DFT results

When Sn3Pb5O12 in P1 (+1% biaxial strain in the (001) plane) is calculated with r2SCAN meta-GGA, the calculated band gap Eg is 1.07 eV.

We ran DFT (PBEsol) on Ba4AuGa in P4/mmm and found that its calculated band gap Eg is 0.00 eV.

We ran OFR2 on monoclinic Nb2 O12 Sc5 in C2/m, #12 and found that its calculated band gap Eg is 0.00 eV.

When CuPt-ordered GaAlAs2 in R3m (at 0.5 GPa) is calculated with r2SCAN meta-GGA, the calculated band gap Eg is 1.37 eV.

We ran HISS+SOC on Cu2CdSiS2Te2 in Fmm2 and found that its calculated band gap Eg is 1.54 eV.

We ran HSE06@PBE on trigonal Cd2 Mg1 S3 in P3m1, #156 (+1.2% biaxial strain in the (0001) plane) and found that its calculated band gap Eg is 2.53 eV.

When tetragonal Ir1 Pt1 Sc1 Sn1 in I-4m2, #119 is calculated with HSE06 hybrid DFT, the calculated band gap Eg is 0.00 eV.

We ran PBEsol+D3(BJ) on 33R-SiC (+0.5% biaxial strain in the (11-20) plane) and found that its calculated band gap Eg is 1.81 eV. Experimentally, unstrained SiC (33R, R3m) has a band gap of 3.0 eV.

We ran PBEsol+DMFT on tetragonal Ag1 Pd2 V1 in I4/mmm, #139 (on the lattice of VPd2Cu) and found that its calculated band gap Eg is 0.00 eV.

We ran M06-SX on tetragonal Sb1 Ta1 Zn2 in I-4m2, #119 and found that its calculated band gap Eg is 0.00 eV.

When monoclinic C2 F4 S2 in P2_1/c, #14 is calculated with ωB97X, the calculated band gap Eg is 9.81 eV.

We ran r2SCAN-L on orthorhombic Hf1 Mn1 V2 in Immm, #71 and found that its calculated band gap Eg is 0.00 eV.

When monoclinic N1 S1 in P2_1/c, #14 (at 6 GPa) is calculated with M06-SX (remark: doubtful: a label or description may not fit the structure that was computed), the calculated band gap Eg is 2.47 eV.

When AlCoRhNi in Pmmm is calculated with N12, the calculated band gap Eg is 0.00 eV.

When monoclinic Ag2 Cs2 K1 Rb1 Sb2 in Pm, #6 is calculated with r2SCAN meta-GGA, the calculated band gap Eg is 1.54 eV.

When tetragonal Ba1 Zn3 in P4/mmm, #123 is calculated with HSE06 hybrid DFT, the calculated band gap Eg is 0.00 eV.

When Pd4AuCu in P4/mmm is calculated with vdW-DF, the calculated band gap Eg is 0.00 eV.

When thortveitite (Sc2Si2O7) (-1.5% biaxial strain in the (100) plane) is calculated with HSE06 hybrid DFT, the calculated band gap Eg is 6.44 eV.

When rhombohedral Ga1 In1 N4 Sc2 in R3m, #160 is calculated with HSE06 hybrid DFT, the calculated band gap Eg is 2.14 eV.

We ran PBEsol+D3 on orthorhombic Cl6 Cs1 Pb2 Rb1 in Pmn2_1, #31 (on the lattice of CsRbPb2Br6) and found that its calculated band gap Eg is 3.14 eV.

When rhombohedral Ag1 Cl4 Li3 in R3m, #160 (+2% biaxial strain in the (0001) plane) is calculated with GW (G₀W₀@HSE06), the calculated band gap Eg is 5.54 eV.

When monoclinic Ga1 In1 Sb2 Se2 in Pm, #6 is calculated with rVV10, the calculated band gap Eg is 0.48 eV.

When trigonal Mn8 Se1 Te7 in P3m1, #156 is calculated with HSE06 hybrid DFT (remark: not the ground state), the calculated band gap Eg is 1.52 eV.

When monoclinic Cd1 Cu2 S2 Se2 Sn1 in C2, #5 (+1.5% biaxial strain in the (001) plane, other dimensions held) is calculated with HSE06 hybrid DFT, the calculated band gap Eg is 0.88 eV.